Computed values

[DFT-PBEsol] tetragonal Fe3MnNi12 in No. 123: lowest q = 0 optical phonon frequency ν_opt (minus sign if imaginary) = 91.55 cm^-1